According to DFT-LDA, CsLiHgF6 in P312 has a volume of 17.1 Å³/atom. According to GGA-PBEsol, MgY2Ag in P4/mmm has an elastic constant C13 of 40.56 GPa, an elastic constant C33 of 71.26 GPa, an elastic constant C44 of 35.55 GPa, a Poisson's ratio (Hill average) of 0.284, a longitudinal speed of sound in a polycrystal of 4.178 km/s and a transverse speed of sound in a polycrystal of 2.295 km/s. According to optB88-vdW, Ir4Cu3 in R3 has a volume of 13.6 Å³/atom. According to vdW-DF3-opt1, CuGa3Bi2Se2 in P-4m2 has a density of states within about 0.2 eV of the Fermi level of 0.204 states/eV per atom.